First-principles data

- WGeSi (space group I4mm), (100)-oriented surface, 11.4 Å slab: PBEsol workfunction 4.9 eV
- titanium monosilicide (space group Cmmm), (100)-oriented surface, 7.3 Å slab: WC workfunction 3.7 eV